First-principles data

Calculations on B-decorated Σ11 (113)[1-10] STGB of FCC Cu (interstitial solute, 4.72×10¹⁴ atoms/cm²) with PBEsol + Landauer transport (remark: the same calculation in r2SCAN missed its lab check on pure metals' clean boundaries; may not be converged) yield an impurity-induced excess boundary resistance (resistance × area) of 0.29 fΩ m², a RA product of 0.355 fΩ m², a R̄ of 28.7 % and an area-normalised Landauer conductance, G/A of 0.8097 ×10¹⁵ S/m².
Calculations on titanium as an impurity at the Σ = 11 (332) symmetrical tilt boundary about [1-10] in b.c.c. molybdenum (occupying Mo lattice sites, 1.07 solutes per nm²) with PBEsol + Landauer transport (remark: the same calculation in r2SCAN missed its lab check on pure metals' clean boundaries; the solute hardly binds there; the solute's site lies off the boundary plane; may not be converged) yield an impurity-induced excess boundary resistance (resistance × area) of -0.022 fΩ m², a RA product of 0.863 fΩ m², a R̄ of 51.8 % and an area-normalised Landauer conductance, G/A of 0.6006 ×10¹⁵ S/m².
Calculations on Al_Ni at the Σ5(310)[001] STGB in NiAl (CsCl structure) (solute coverage 1.29 atoms/nm²) with r2SCAN + Landauer transport (remark: this method missed its lab check on pure metals' clean boundaries; may not be converged) yield an impurity-induced excess boundary resistance (resistance × area) of 0.070 fΩ m², a RA product of 0.645 fΩ m², a R̄ of 39.2 % and an area-normalised Landauer conductance, G/A of 0.6081 ×10¹⁵ S/m².
With r2SCAN + Landauer transport, we obtain for Mo at the (10-13)[1-210] symmetric tilt grain boundary in hcp Ru (occupying Ru lattice sites, 2.25 solutes per nm²) (remark: this method missed its lab check on pure metals' clean boundaries; may not be converged) an impurity-induced excess boundary resistance (resistance × area) of 0.049 fΩ m², a RA product of 0.368 fΩ m², a R̄ of 39.3 % and an area-normalised Landauer conductance, G/A of 1.067 ×10¹⁵ S/m².
With PBEsol + Landauer transport, we obtain for O segregated at the fcc Ir Σ5 (210)[001] symmetric tilt GB (interstitial solute, 6.05×10¹⁴ atoms/cm²) (remark: the same calculation in r2SCAN missed its lab check on pure metals' clean boundaries; the solute changed the boundary's structure) an impurity-induced excess boundary resistance (resistance × area) of 0.2 fΩ m², a RA product of 0.651 fΩ m², a R̄ of 57.3 % and an area-normalised Landauer conductance, G/A of 0.8813 ×10¹⁵ S/m².
Calculations on Mn at the Σ5 (210)[001] symmetric tilt grain boundary in fcc Rh (substituting for Rh, 6.19 solute atoms per nm²) with PBEsol + Landauer transport (remark: the same calculation in r2SCAN missed its lab check on pure metals' clean boundaries; what a magnetic solute adds depends strongly on the functional; may not be converged) yield an impurity-induced excess boundary resistance (resistance × area) of 0.212 fΩ m², a RA product of 0.529 fΩ m², a R̄ of 55.4 % and an area-normalised Landauer conductance, G/A of 1.046 ×10¹⁵ S/m².
With PBEsol + Landauer transport, we obtain for Mn_Al substitution at the Σ3 (112)[1-10] STGB in CsCl-type RuAl (solute coverage 1.15 atoms/nm²) (remark: the same calculation in r2SCAN missed its lab check on pure metals' clean boundaries; what a magnetic solute adds depends strongly on the functional; the functionals differ on the solute's moment; may not be converged) an impurity-induced excess boundary resistance (resistance × area) of 0.117 fΩ m², a RA product of 0.739 fΩ m², a R̄ of 50.2 % and an area-normalised Landauer conductance, G/A of 0.6797 ×10¹⁵ S/m².